Q: What does r²SCAN give for monoclinic TlUO3F (space group P21/m)?
A: The calculated least direct gap with spin-orbit coupling is 1.72 eV.

Q: What does r²SCAN give for rhombohedral K6TeO6 (space group R-3)?
A: The calculated least direct gap with spin-orbit coupling is 2.38 eV.

Task: estimate the r²SCAN result for Rb4V6O12(TeO6)(TeO3)2 (space group R-3c).
Answer: calculated least direct gap with spin-orbit coupling 3.08 eV

Task: estimate the r2SCAN+rVV10 result for monoclinic LaAc5P6 (space group C2/m).
Answer: calculated least direct gap with spin-orbit coupling 0.21 eV